NdTaO4 (C2/c) by r²SCAN → max. polar LO freq. 831 cm-1
rhombohedral Er6CsCI12 (R-3), T = 600 K by r2SCAN+rVV10 → percentage ratio of third-order to harmonic forces under classical thermal sampling 29, 4ph percentage of the scattering rate of heat-carrying modes 19, wave-like tunneling share of κL in percent 33
cubic HfMg6S8 (Fm-3m) by HSE → ε∞ 5.16, refractive index 2.27, Δn 0.000, normal-incidence reflectivity from ε∞ 0.151, electronic polarizability 39.3 Å³ per formula unit
X2-Lu2SiO5 (C2/c) by r²SCAN → average linear TEC at T = 100 K 2.6 ppm/°C, average linear TEC at T = 200 K 4.7 ppm/°C, average linear TEC at room temperature 5.8 ppm/°C, average linear TEC at T = 400 K 6.4 ppm/°C, average linear TEC at T = 500 K 6.8 ppm/°C, average linear TEC at T = 700 K 7.2 ppm/°C
BaGa2Sb2O7 (R32), holes by HSE06+SOC → S (900 K, doping 1e+18 cm⁻³) 755 μV K⁻¹, S (900 K, doping 1e+19 cm⁻³) 557 μV K⁻¹, S (900 K, doping 1e+20 cm⁻³) 362 μV K⁻¹, S (900 K, doping 1e+21 cm⁻³) 183 μV K⁻¹
D03 Co3Fe by r²SCAN (remark: without LO-TO splitting) → highest Γ-point phonon frequency 259 cm-1
Sr2AlRuO6 (Fm-3m) by r2SCAN and HSE06 → ε∞ 5.17, ionic contribution to the dielectric constant 17.6, refractive index 2.27, Δn 0.000, normal-incidence reflectivity from ε∞ 0.151, electronic polarizability 15.8 Å³ per formula unit
rhombohedral PrKTe2 (R-3m) by HSE → a-axis Seebeck coefficient αa (undoped, T = 900 K) -110 μV K⁻¹, thermoelectric power of the undoped crystal parallel to the c axis at 900 K -703 μV K⁻¹
Nd4Cu2O7 (C2/m) by r²SCAN → root-mean-square displacement of neodymium atoms along a at 298 K 0.072 Å, square root of the b-axis mean-square displacement of Nd at 298 K 0.069 Å, rms displacement of Nd along c at 298 K 0.074 Å, root-mean-square displacement of copper atoms along a at 298 K 0.102 Å, square root of the b-axis mean-square displacement of Cu at 298 K 0.088 Å, rms displacement of Cu along c at 298 K 0.097 Å
rhombohedral In2FeBiO6 (R3) by r2SCAN+U → bismuth phonon band centre 106 cm-1, iron phonon band centre 230 cm-1, indium phonon band centre 169 cm-1, oxygen phonon band centre 383 cm-1
orthorhombic Sn2BaIF5 (Pmma), electron carriers by HSE06+SOC → S (300 K, doping 1e+18 cm⁻³) -414 μV K⁻¹, S (300 K, doping 1e+19 cm⁻³) -223 μV K⁻¹, S (300 K, doping 1e+20 cm⁻³) -79 μV K⁻¹, S (300 K, doping 1e+21 cm⁻³) -57 μV K⁻¹
low-temperature monoclinic BiPO4 by r²SCAN → root-mean-square displacement of bismuth atoms along a at 298 K 0.086 Å, square root of the b-axis mean-square displacement of Bi at 298 K 0.089 Å, rms displacement of Bi along c at 298 K 0.097 Å, root-mean-square displacement of phosphorus atoms along a at 298 K 0.067 Å, square root of the b-axis mean-square displacement of P at 298 K 0.070 Å, rms displacement of P along c at 298 K 0.069 Å